First-principles data

Calculations on interstitially incorporated Co in amorphous Al2SiO5 (q = +2, mean over supercells) with DFT-r2SCAN (remark: a learned potential made the glass) yield a Bader atomic charge of Co at the TS of the hop of 1.34 e, a total spin magnetic moment at the top of the migration barrier of 3 μB, a nearest-neighbour distance of Co at the migration saddle point of 1.93 Å and a glass strain energy at the top of the migration barrier of 2.71 eV.

With DFT-r2SCAN, we obtain for an extra Co atom in hydrogenated amorphous silicon carbonitride (SiCN:H) with 21% H (charge +2, mean over cells' lowest sites) (remark: the glass is a bond-switching model; the guest binds to a flaw of the glass in some cells) a net atomic charge of Co from Bader analysis of 0.61 e and a total spin moment of the cell of 2 μB.